First-principles data

Sc₂InN₃ in Immm, external pressure of 10 GPa by GGA-PBEsol (remark: without LO-TO splitting) → ω_max(Γ) 581 1/cm
AuGaSTe in I2₁2₁2₁, lattice parameters set to AgGaSTe values by r²SCAN (remark: without LO-TO splitting) → ω_max(Γ) 315 1/cm
MgAgF3 in R-3 by r²SCAN (remark: without LO-TO splitting) → ω_max(Γ) 455 1/cm
Zr₂NbCo₂ in Immm, biaxial ε∥ = +2.4%, (001) plane by MACE-MPA-0 (machine-learned potential) (remark: without LO-TO splitting) → ω_max(Γ) 213 1/cm